Calculated properties

Hf2Sn3S10 (P-3m1, trigonal); rVV10; volume per atom 23.3 Å^3/atom
reidite (ZrSiO4) (I41/a), +2.4% biaxial strain in the (001) plane; HSE06+BSE; binding energy E_b of the lowest-energy direct exciton 0.803 eV; E_X (lowest bright state) 5.053 eV; refractive index n at 589 nm with electron-hole interaction 2.131; vs experiment: unstrained ZrSiO4 (zircon, I41/amd): refractive index = 1.925 (at 589 nm)
LuRhPt (Imma, orthorhombic); MACE-MPA-0 (machine-learned potential); E_form -0.97 eV/atom
Hf2InC MAX phase; MS0; density of states N(E) averaged over approximately E_F ± 0.2 eV 0.230 states/eV per atom
wurtzite BN, +1% biaxial strain parallel to (11-20), zero out-of-plane strain; HSE; theoretical band gap E_g 6.64 eV; vs experiment: unstrained BN (hexagonal, P63/mmc): band gap = 5.96 eV (quasi-direct)
ReIn (P6/mmm, hexagonal), at the lattice parameters of MnIn; r²SCAN; mean nearest-neighbor separation 2.820 angstrom; mean bond length between the Re site and its 10 nearest neighbours 2.823 angstrom
VMn3Ge2C2 (P3m1); r2SCAN+rVV10; E_form -0.25 eV/atom
Cs3KLi2P2 (Pm); HSE; theoretical band gap E_g 1.64 eV